First-principles data

Crystal  Space group  Case  Theory  Surface energy [J/m²]  experimental value
hexagonal yttrium(III) oxide (01-11) surface  No. 164  outermost layer O, subsurface Y  r2SCAN  1.04  Y2O3 (cubic, Ia-3): mean surface energy 1.66 J/m² (surface enthalpy)